DFT-PBEsol predicts that monoclinic Na2CaSnO4 (space group C2/m, no. 12) (-1.6% biaxial strain in the (010) plane) has a longest distance from O to its first shell of neighbours of 2.539 Å and a strain normal to the (010) plane of 0.695 %.

DFT-PBEsol predicts that trigonal Ga2AlBN4 (space group P3m1, no. 156) has a lattice constant a of 3.020 Å, a lattice constant c of 9.909 Å, a density of 4.948 g/cm³, a mean distance to the nearest neighbour of 1.779 Å, a shortest distance from Al to its first shell of neighbours of 1.865 Å and a longest distance from Al to its first shell of neighbours of 1.867 Å.